Simulation summary

| Compound | System | Method | Remark | Result |
|---|---|---|---|---|
| α-cristobalite SiO₂(101) terminated by 4.9 non-geminal single silanol groups per nm² | reaction O-Co(C5H5)* + H2 → O-CoH* + CpH (co-reactant's ligand exchange; following O-H* + CoCp2 → O-Co(C5H5)* + CpH; the grafted Co is bonded to one O and one OH of the surface), 1.63 nm² slab cell | HSE06-D3(BJ)//r2SCAN+rVV10 | r2SCAN+rVV10 missed its lab check on barriers; a spin crossing wasn't calculated; its electronic state is in doubt; the reference surface isn't in its lowest form | transition-state energy relative to the separated reactants 0.74 eV |
| fluorosilicate glass (SiOF) with 7% F (modelled as Si36F8O68) | reaction Si-O + H2S → Si-SH + H-O of one molecule with one Si-O bond, at one 1.61 Å bond picked as typical, with the attacked Si bonded to 4 O, and the leaving O to 2 Si at an angle of 168° to the bond | r2SCAN+rVV10 | barely checked against measurements; the glass is a bond-switching model; probably about 0.2 eV too low, to judge by coupled cluster on molecules | energy of the activated complex relative to the free gas and the bare glass 2.11 eV; activation barrier ΔE‡ referenced to the molecule's most stable precursor state at the bond 1.99 eV |
| amorphous GeSe₂ network | reaction Se-Se + HCl → Se-Cl + H-Se of one molecule with one Se-Se bond, at one 2.4 Å bond picked for a low transition state, with the attacked Se bonded to 1 Ge and 1 Se, and the leaving Se to 1 Ge and 1 Se at an angle of 94° to the bond | r2SCAN+rVV10 | barely checked against measurements; a learned potential made the glass; probably about 0.2 eV too low, to judge by coupled cluster on molecules; the highest of 2 saddles | energy of the activated complex relative to the free gas and the bare glass 1.33 eV; activation barrier ΔE‡ referenced to the molecule's most stable precursor state at the bond 1.20 eV |
| Si₄₀C₄₄H₆₀ model of a-SiC:H at 42 at% H | reaction Si-H + H2S → Si-SH + H2 of one molecule with one Si-H bond, typical bond, 1.48 Å, Si bonded to 1 H, 1 C, 2 Si, leaving H bonded to 1 Si | PBE0-D3(BJ) on r2SCAN+rVV10 geometries | barely checked against measurements; the glass is a bond-switching model; probably about 0.2 eV too low, to judge by coupled cluster on molecules | energy of the activated complex relative to the free gas and the bare glass 2.44 eV; activation barrier ΔE‡ referenced to the molecule's most stable precursor state at the bond 2.54 eV |
| amorphous MgSiO₃ network | reaction Mg-O + NH3 → Mg-NH2 + H-O of one molecule with one Mg-O bond, for cleavage of one typical Mg–O bond of length 1.96 Å, Mg center bound to 4 O, departing O bound to 1 Si and 3 Mg, angles at O of 90°, 95° and 156° to the bond | rev-vdW-DF2 on r2SCAN+rVV10 geometries | barely checked against measurements; a learned potential made the glass; other bonds change too; probably about 0.2 eV too low, to judge by coupled cluster on molecules; the search is unsure in glasses with a metal; the attacked bond doesn't fully break | energy of the activated complex relative to the free gas and the bare glass 2.22 eV; activation barrier ΔE‡ referenced to the molecule's most stable precursor state at the bond 1.34 eV |
| amorphous Si₄O₅N₂ network | reaction Si-N + H2 → Si-H + H-N of one molecule with one Si-N bond, for one typical Si–N bond of length 1.71 Å, Si bound to 1 O and 3 N, departing N bound to 3 Si, Si–N–Si angles of 113° and 119° to this bond | PBE0-D3(BJ) on r2SCAN+rVV10 geometries | barely checked against measurements; a learned potential made the glass; probably about 0.2 eV too low, to judge by coupled cluster on molecules; the attacked bond doesn't fully break | energy of the activated complex relative to the free gas and the bare glass 2.53 eV; activation barrier ΔE‡ referenced to the molecule's most stable precursor state at the bond 2.63 eV |
| porous OSG (SiCOH) network of composition Si₂₇C₁₈O₄₅H₅₄ with three Si atoms for every two methyl groups | reaction Si-O + CH3OH → Si-OCH3 + H-O of one molecule with one Si-O bond, 3-bond average, typical sites | PBE0-D3(BJ) on r2SCAN+rVV10 geometries | barely checked against measurements; the glass is a bond-switching model; probably about 0.2 eV too low, to judge by coupled cluster on molecules | energy of the activated complex relative to the free gas and the bare glass 1.41 eV; activation barrier ΔE‡ referenced to the molecule's most stable precursor state at the bond 1.83 eV |
| Si₃₀C₁₀O₅₅H₃₀ model of organosilicate glass (SiCOH) with a methyl-to-silicon ratio of 1:3 | reaction Si-CH3 + CH3OH → Si-OCH3 + CH4 of one molecule with one Si-CH3 bond, one bond chosen for a low TS, 1.84 Å long, coordination 3 O + 1 C at the attacked Si and 3 H + 1 Si at the leaving C, angles to the bond at that C 110°, 111°, 112° | r2SCAN+rVV10 | barely checked against measurements; the glass is a bond-switching model; probably about 0.2 eV too low, to judge by coupled cluster on molecules | energy of the activated complex relative to the free gas and the bare glass 1.23 eV; activation barrier ΔE‡ referenced to the molecule's most stable precursor state at the bond 1.78 eV |
| BPSG with an atomic ratio B:P:Si = 3:2:14 (modeled as Si₂₈B₆P₄O₇₅) | reaction B-O + H2S → B-SH + H-O of one molecule with one B-O bond, for one 1.36 Å bond taken as typical, with O (linking 1 B and 1 Si at 137°) displaced from the attacked B (3-fold coordinated by O) | rev-vdW-DF2 on r2SCAN+rVV10 geometries | barely checked against measurements; the glass is a bond-switching model; probably about 0.2 eV too low, to judge by coupled cluster on molecules; the attacked bond doesn't fully break | energy of the activated complex relative to the free gas and the bare glass 1.93 eV; activation barrier ΔE‡ referenced to the molecule's most stable precursor state at the bond 1.73 eV |
| a-Si₂N₂O (1.7 NH₂ nm⁻², 3.4 OH nm⁻², 3.4 NH nm⁻²) | etch step (*N)(*O)2SiF + HF(g) + NH3(g) → (*N)(*O)SiF2 + *OH + NH3(g) (HF breaking the Si-O back bond, with NH3 as the proton's relay), bond cleavage at the Si initially bound to F (1.59 Å), O (1.62 Å), O (1.62 Å) and N (1.70 Å), the broken bond being 1.62 Å long, 1.18 nm² cell | r2SCAN+rVV10 | this method missed its lab check on barriers; a higher saddle may lie on the way; its edge-sharing tetrahedra may be unusually reactive; one patch of a glass that a learned potential made; one site of one small amorphous model; the saddle covers only a later part of the step; the surface is metastable, as it has a lower form | transition-state energy relative to the separated reactants -1.06 eV |